Simulation summary

Ca$_2$AuAl$_3$ [#194] by r²SCAN (remark: metallic, and in good metals electrons carry most of the heat) => B/G ratio 1.40, P-wave velocity V$_P$ 5.37 km/s, transverse sound velocity 3.25 km/s, average sound velocity 3.60 km/s, T$_D$ 391 K, minimum lattice thermal conductivity κ$_{min}$ 0.88 W/(m K)
Mn$_2$InGaO$_6$ [#146] by r2SCAN+U => B/G ratio 2.43, P-wave velocity V$_P$ 6.97 km/s, transverse sound velocity 3.59 km/s, average sound velocity 4.02 km/s, T$_D$ 543 K, minimum lattice thermal conductivity κ$_{min}$ 1.6 W/(m K)
BaBS$_3$ [#1] by r2SCAN+rVV10 => B/G ratio 2.36, P-wave velocity V$_P$ 3.84 km/s, transverse sound velocity 2.00 km/s, average sound velocity 2.24 km/s, T$_D$ 228 K, minimum lattice thermal conductivity κ$_{min}$ 0.51 W/(m K)
V3W3Al2 [Pmm2] by r²SCAN (remark: metallic, and in good metals electrons carry most of the heat) => B/G ratio 2.25, P-wave velocity V$_P$ 5.67 km/s, transverse sound velocity 3.00 km/s, average sound velocity 3.35 km/s, T$_D$ 409 K, minimum lattice thermal conductivity κ$_{min}$ 1.1 W/(m K)
CrSnRuO$_6$ [#102] by r2SCAN+U => B/G ratio 2.29, P-wave velocity V$_P$ 7.47 km/s, transverse sound velocity 3.93 km/s, average sound velocity 4.39 km/s, T$_D$ 590 K, minimum lattice thermal conductivity κ$_{min}$ 1.7 W/(m K)
CaPd$_7$Sb$_2$ [#139] by r²SCAN (remark: metallic, and in good metals electrons carry most of the heat) => B/G ratio 3.93, P-wave velocity V$_P$ 4.19 km/s, transverse sound velocity 1.82 km/s, average sound velocity 2.06 km/s, T$_D$ 232 K, minimum lattice thermal conductivity κ$_{min}$ 0.63 W/(m K)
CaAu5In [I-4m2] by r²SCAN (remark: metallic, and in good metals electrons carry most of the heat) => B/G ratio 5.51, P-wave velocity V$_P$ 3.13 km/s, transverse sound velocity 1.20 km/s, average sound velocity 1.36 km/s, T$_D$ 149 K, minimum lattice thermal conductivity κ$_{min}$ 0.42 W/(m K)
Mg$_2$ZrIn$_4$Sn [#139] by r²SCAN (remark: metallic, and in good metals electrons carry most of the heat) => B/G ratio 2.59, P-wave velocity V$_P$ 3.84 km/s, transverse sound velocity 1.94 km/s, average sound velocity 2.17 km/s, T$_D$ 227 K, minimum lattice thermal conductivity κ$_{min}$ 0.53 W/(m K)